{"compound": "BeZn3Se4", "space_group": "#6", "system": "+1.6% biaxial strain in the (010) plane", "method": "r²SCAN0", "calculated direct gap Eg,dir [eV]": 3.713}
{"compound": "LuTa2Ru3", "space_group": "#123", "method": "HSE06 hybrid DFT", "volume per atom [Å³ per atom]": 16.5}
{"compound": "ZrNb2WP4", "space_group": "Pmm2", "method": "OFR2", "formation energy [eV/atom]": -0.94}
{"compound": "NaRhTe2", "space_group": "#160", "method": "r2SCAN meta-GGA", "directional harmonic mean hole mass ⟨1/mh*⟩⁻¹ [m_e]": 0.508}
{"compound": "radium difluoride", "space_group": "#225", "measured": "a = 6.381 Å (fluorite type (C1)), density = 6.7 g/cm³ (cubic, 298 K)", "method": "HSE06 hybrid DFT", "lattice constant a [Å]": 6.400, "density [g/cm3]": 6.689, "average nearest-neighbor distance ⟨dNN⟩ [Å]": 2.771, "average distance between Ra and its 8 nearest neighbours [Å]": 2.771}
{"compound": "wurtzite boron monophosphide", "system": "-1.6% uniaxial strain along [11-20]", "method": "r2SCAN meta-GGA", "lowest zone-center optical phonon frequency (negative if imaginary) [1/cm]": 224.9}
{"compound": "zinc indium selenide", "space_group": "#111", "method": "r2SCAN meta-GGA", "formation energy [eV/atom]": -0.75}
{"compound": "PtAsTe", "space_group": "#31", "method": "DFT (PBEsol)", "formation energy [eV/atom]": -0.34}
{"compound": "Y3PdAg2", "space_group": "P4/mmm", "method": "DFT (PBEsol)", "remark": "without LO-TO splitting", "highest optical phonon frequency at Γ [1/cm]": 165}
{"compound": "In5GaAs6", "space_group": "#156", "method": "r2SCAN meta-GGA", "lowest zone-center optical phonon frequency (negative if imaginary) [1/cm]": 29.33, "average κL at 300 K [W/m-K]": 16.34, "lattice contribution to the thermal conductivity normal to the c axis at 300 K [W/m-K]": 17.45, "Tr(κL)/3 at 300 K with zero isotopic mass variance [W/m-K]": 16.39}
{"compound": "Pb4CdSnSe6", "space_group": "#164", "method": "PET-MAD-S 1.6 (machine-learned potential)", "volume per atom [Å³ per atom]": 28.0}
{"compound": "SrMgAuSiGe", "space_group": "C2221", "method": "HSE06 hybrid DFT", "volume per atom [Å³ per atom]": 21.1}
{"compound": "NiCuTe", "space_group": "#216", "system": "at 5 GPa", "method": "DFT-LDA", "remark": "without LO-TO splitting", "highest optical phonon frequency at Γ [1/cm]": 250}
{"compound": "CaHfSi2O7", "space_group": "#5", "method": "r2SCAN meta-GGA", "⟨dNN⟩ (Hf site, 6-fold coordination) [Å]": 2.084}
{"compound": "BaCu2GeSe4", "space_group": "#23", "system": "+0.75% biaxial strain in the (001) plane", "method": "PBE0", "strain energy per atom [meV atom⁻¹]": 0.617, "average in-plane normal stress (+ tensile, − compressive) [GPa]": 0.500}
{"compound": "In2Ga2Al3Sb7", "space_group": "R3m", "method": "r²SCAN+rVV10", "remark": "doubtful: it includes the strain energy of another functional's geometry", "formation energy [eV/atom]": -0.20}
{"compound": "CdHfZn", "space_group": "#107", "method": "PET-OMat-S (machine-learned potential)", "compression modulus [GPa]": 86}
{"compound": "Ti2PtAgAl2", "space_group": "#187", "method": "SCAN+rVV10", "volume per atom [Å³ per atom]": 15.4}
{"compound": "InAl3N2As2", "space_group": "#8", "method": "DFT-LDA", "DOS within ~0.2 eV of EF [states/eV per atom]": 0.116}
{"compound": "RuIr5", "space_group": "#65", "system": "+3% biaxial strain in the (001) plane, other dimensions held", "method": "DFT-LDA", "DOS within ~0.2 eV of EF [states/eV per atom]": 0.975}
{"compound": "CuCd2GaTe4", "space_group": "I-42m", "method": "r2SCAN meta-GGA", "calculated Eg [eV]": 0.76}
{"compound": "Mg6GeO8", "space_group": "#225", "system": "at 3 GPa", "method": "r2SCAN meta-GGA", "volume per atom [Å³ per atom]": 9.6}
{"compound": "L12 CrPd3", "space_group": "Pm-3m", "system": "+4.5% shear strain between [110] and [001]", "method": "DFT (PBEsol)", "remark": "not the ground state; without LO-TO splitting", "highest optical phonon frequency at Γ [1/cm]": 246}
{"compound": "RbCd2BO3Cl2", "space_group": "#155", "method": "r2SCAN meta-GGA", "me* [m_e]": 0.53}
{"compound": "Co3Ga2B2", "space_group": "#65", "method": "HSE06 hybrid DFT", "calculated Eg [eV]": 0.00}
{"compound": "AsPO2F6", "space_group": "#2", "method": "SevenNet-l3i5+D3(BJ) (machine-learned potential)", "formation energy [eV/atom]": -2.20}
{"compound": "Sn3PbSSe2Te", "space_group": "#25", "method": "DFT (PBEsol)", "volume per atom [Å³ per atom]": 27.3}
{"compound": "MoW3", "space_group": "#71", "method": "r2SCAN meta-GGA", "density [g/cm3]": 16.96, "average nearest-neighbor distance ⟨dNN⟩ [Å]": 2.740, "lattice constant a [Å]": 3.163, "length of lattice vector b [Å]": 4.475, "c [Å]": 8.953, "⟨dNN⟩ (Mo site, 8-fold coordination) [Å]": 2.740}
{"compound": "BaSrCu2As2", "space_group": "#164", "method": "DFT (PBEsol)", "formation energy [eV/atom]": -0.79}
{"compound": "Ir2PdGa", "space_group": "#123", "system": "on the lattice of Ir2NiGa", "method": "OFR2", "calculated Eg [eV]": 0.00}
{"compound": "HfZr2BC", "space_group": "#15", "method": "DFT (PBEsol)", "remark": "doubtful: it relaxed to a cell whose proportions differ from the given one's by over 8%", "polycrystalline longitudinal elastic wave velocity vl [km/s]": 5.946, "polycrystalline transverse sound velocity [km/s]": 3.489, "Debye temperature ΘD from the average sound velocity [K]": 459.6}
{"compound": "CsRbLa2O4", "space_group": "#187", "method": "SevenNet-0 (machine-learned potential)", "shear modulus (VRH average) [GPa]": 25.19, "aggregate Young's modulus Y (VRH) [GPa]": 66.59, "elastic stiffness constant C11 [GPa]": 129.2, "elastic stiffness constant C12 [GPa]": 57.63, "elastic stiffness constant C13 [GPa]": 27.94, "elastic stiffness constant C33 [GPa]": 92.57}